According to r²SCAN-D4//ωB97X-D3(BJ), the gas-phase dissociative ionization e⁻ + CuH(hfac) → CuH⁺ + hfac + 2 e⁻ (hfac: hexafluoroacetylacetonato) (remark: not checked against measurements) has an E<sub>th</sub> (thermochemical, 0 K) of 12.58 eV.

At the ωB97M-V//ωB97X-D3(BJ) level, the gas-phase dissociative ionization e⁻ + HNMe2 → NHMe + CH3⁺ + 2 e⁻ (parent molecule: dimethylamine) shows an E<sub>th</sub> (thermochemical, 0 K) of 13.17 eV.

At the B2GP-PLYP-D3(BJ)//ωB97X-D3(BJ) level, the gas-phase dissociative ionization e⁻ + Ru(CO)3(NCMe) → Ru(CO)2(NCMe) + CO⁺ + 2 e⁻ (NCMe: acetonitrile) (remark: not checked against measurements) shows an E<sub>th</sub> (thermochemical, 0 K) of 15.77 eV.

At the ωB97M-V//ωB97X-D3(BJ) level, the gas-phase dissociative ionization e⁻ + AlF(NH2)2 → AlF(NH2)⁺ + NH2 + 2 e⁻ (remark: not checked against measurements) shows an E<sub>th</sub> (thermochemical, 0 K) of 12.15 eV.

According to r²SCAN-D4//ωB97X-D3(BJ), the gas-phase dissociative ionization e⁻ + BCl(NEt2) → BCl⁺ + NEt2 + 2 e⁻ (remark: not checked against measurements) has an E<sub>th</sub> (thermochemical, 0 K) of 13.36 eV.

At the CCSD(T)//ωB97X-D3(BJ) level, the gas-phase dissociative ionization e⁻ + GeFBr2 → GeFBr + Br⁺ + 2 e⁻ (remark: not checked against measurements) shows an E<sub>th</sub> (thermochemical, 0 K) of 12.93 eV.

According to ωB97M-V//ωB97X-D3(BJ), the SiCl(SH)⁺ + Cl + 2e⁻ channel in electron ionization of gaseous SiCl<sub>2</sub>(SH) (remark: not checked against measurements) has an E<sub>th</sub> (thermochemical, 0 K) of 11.80 eV.

At the B2GP-PLYP-D3(BJ)//ωB97X-D3(BJ) level, the gas-phase dissociative electron attachment e⁻ + Rh(MeCp) → Rh⁻ + MeCp (remark: not checked against measurements; an atom's spin-orbit lowering may be too small) shows an E<sub>th</sub> (thermochemical, 0 K) of 2.18 eV.

At the r²SCAN-D4//ωB97X-D3(BJ) level, the gas-phase dissociative electron attachment e⁻ + AlMe(NHMe) → Al(NHMe) + CH3⁻ (remark: not checked against measurements) shows an E<sub>th</sub> (thermochemical, 0 K) of 1.93 eV.

At the B2GP-PLYP-D3(BJ)//ωB97X-D3(BJ) level, the gas-phase dissociative electron attachment e⁻ + SiH2Et → SiH2 + C2H5⁻ (remark: not checked against measurements) shows an E<sub>th</sub> (thermochemical, 0 K) of 2.96 eV.

At the CCSD(T)//ωB97X-D3(BJ) level, dissociative electron attachment to gas-phase RhHCl yielding RhH⁻ + Cl (remark: not checked against measurements; spin-contaminated) shows an E<sub>th</sub> (thermochemical, 0 K) of 2.24 eV.

According to ωB97M-V//ωB97X-D3(BJ), the gas-phase DEA pathway of GaH<sub>2</sub>(AsH<sub>3</sub>) with GaH<sub>2</sub>⁻ as the ionic fragment and AsH<sub>3</sub> as the neutral fragment (remark: not checked against measurements) has an E<sub>th</sub> (thermochemical, 0 K) of -0.90 eV.

At the CCSD(T)//ωB97X-D3(BJ) level, the gas-phase ion-pair formation e⁻ + AlEtCl → AlCl⁻ + C2H5⁺ + e⁻ (remark: not checked against measurements) shows an E<sub>th</sub> (thermochemical, 0 K) of 9.15 eV.

At the r²SCAN-D4//ωB97X-D3(BJ) level, the gas-phase dissociative ionization e⁻ + Ta(NtBu)(NEtMe)3 → Ta(NEtMe)3 + NtBu⁺ (rearranged) + 2 e⁻ (remark: not checked against measurements) shows an E<sub>th</sub> (thermochemical, 0 K) of 12.06 eV.

At the ωB97M-V//ωB97X-D3(BJ) level, the gas-phase dissociative ionization e⁻ + Hthd → (CH3)2CC(OH)CHC(O)C(CH3)3⁺ (rearranged) + CH3 + 2 e⁻ (parent molecule: 2,2,6,6-tetramethyl-3,5-heptanedione (enol)) shows an E<sub>th</sub> (thermochemical, 0 K) of 8.80 eV.

According to B2GP-PLYP-D3(BJ)//ωB97X-D3(BJ), the gas-phase ion-pair formation e⁻ + Hf(NEtMe)2 → Hf(NEtMe)⁺ + NEtMe⁻ + e⁻ (remark: not checked against measurements) has an E<sub>th</sub> (thermochemical, 0 K) of 9.12 eV.

At the r²SCAN-D4//ωB97X-D3(BJ) level, the gas-phase EI fragmentation pathway AgCl(N<sub>2</sub>) + e⁻ → Ag(N<sub>2</sub>) + Cl⁺ + 2e⁻ (remark: not checked against measurements; a ligand is only loosely held, with no true bond) shows an E<sub>th</sub> (thermochemical, 0 K) of 16.88 eV.

According to ωB97M-V//ωB97X-D3(BJ), the gas-phase dissociative electron attachment e⁻ + Ru(CO)3(PF3) → Ru(CO)3 + PF3⁻ (remark: not checked against measurements) has an E<sub>th</sub> (thermochemical, 0 K) of 2.05 eV.

According to ωB97M-V//ωB97X-D3(BJ), the gas-phase dissociative ionization e⁻ + Mn(MeCp)(CO)3 → Mn(MeCp)(CO)2⁺ + CO + 2 e⁻ (remark: far from the other functionals; the double hybrid and the other functionals disagree) has an E<sub>th</sub> (thermochemical, 0 K) of 8.28 eV.

According to r²SCAN-D4//ωB97X-D3(BJ), the gas-phase DEA pathway of PCl<sub>2</sub>(NCO) with PCl<sub>2</sub>⁻ as the ionic fragment and NCO as the neutral fragment (remark: not checked against measurements) has an E<sub>th</sub> (thermochemical, 0 K) of 2.00 eV.

According to ωB97M-V//ωB97X-D3(BJ), the dissociation of an isolated RuF(NH2) molecule into Ru(NH2) and F⁻ upon capture of a free electron (remark: not checked against measurements) has an E<sub>th</sub> (thermochemical, 0 K) of 1.60 eV.

At the ωB97M-V//ωB97X-D3(BJ) level, the gas-phase ion-pair formation e⁻ + WCl5(SH) → WCl5⁺ + SH⁻ + e⁻ (remark: not checked against measurements) shows an E<sub>th</sub> (thermochemical, 0 K) of 7.68 eV.

According to ωB97M-V//ωB97X-D3(BJ), the gas-phase dissociative ionization e⁻ + AuCl(CNMe) → Au(CNMe) + Cl⁺ + 2 e⁻ (CNMe: methyl isocyanide) (remark: not checked against measurements) has an E<sub>th</sub> (thermochemical, 0 K) of 17.79 eV.

According to r²SCAN-D4//ωB97X-D3(BJ), the ionizing electron–molecule collision e + Te(SiH<sub>3</sub>) → SiH<sub>3</sub> + Te⁺ + 2e in the gas phase (remark: not checked against measurements) has an E<sub>th</sub> (thermochemical, 0 K) of 11.63 eV.

At the r²SCAN-D4//ωB97X-D3(BJ) level, the gas-phase ion-pair formation e⁻ + Ru(allyl)Cl(CO)3 → RuCl(CO)3⁻ + allyl⁺ + e⁻ (remark: not checked against measurements) shows an E<sub>th</sub> (thermochemical, 0 K) of 7.78 eV.

At the B2GP-PLYP-D3(BJ)//ωB97X-D3(BJ) level, gas-phase negative ion formation via e⁻ + OsOCl<sub>4</sub> → OsOCl<sub>3</sub> + Cl⁻ (remark: not checked against measurements) shows an E<sub>th</sub> (thermochemical, 0 K) of -0.99 eV.

According to ωB97M-V//ωB97X-D3(BJ), the EI fragmentation Se(OH)<sub>2</sub> + e⁻ → [OH]⁺ + Se(OH) + 2e⁻ (gas phase) (remark: not checked against measurements) has an E<sub>th</sub> (thermochemical, 0 K) of 15.82 eV.

At the PBE0-D3(BJ)//ωB97X-D3(BJ) level, the gas-phase dissociative ionization e⁻ + Hf(NEt2)4 → Hf(NEt2)3 + NEt2⁺ (rearranged) + 2 e⁻ (remark: not checked against measurements) shows an E<sub>th</sub> (thermochemical, 0 K) of 9.09 eV.

At the r²SCAN-D4//ωB97X-D3(BJ) level, the gas-phase ion-pair formation e⁻ + Mo(CO)2(CNMe) → Mo(CO)2⁺ + CNMe⁻ (as loosely held pieces) + e⁻ (CNMe: methyl isocyanide) (remark: not checked against measurements) shows an E<sub>th</sub> (thermochemical, 0 K) of 10.11 eV.

At the ωB97M-V//ωB97X-D3(BJ) level, dissociative electron attachment to gas-phase GaOF yielding GaO⁻ + F (remark: not checked against measurements) shows an E<sub>th</sub> (thermochemical, 0 K) of 2.06 eV.

According to PBE0-D3(BJ)//ωB97X-D3(BJ), the gas-phase dissociative electron attachment e⁻ + Sn(iPr)(NMe2)3 → Sn(iPr)(NMe2)2 + NMe2⁻ (remark: not checked against measurements) has an E<sub>th</sub> (thermochemical, 0 K) of 1.92 eV.

At the PBE0-D3(BJ)//ωB97X-D3(BJ) level, the gas-phase dissociative electron attachment e⁻ + SiCpMe3 → SiCpMe2⁻ + CH3 (remark: not checked against measurements) shows an E<sub>th</sub> (thermochemical, 0 K) of 2.63 eV.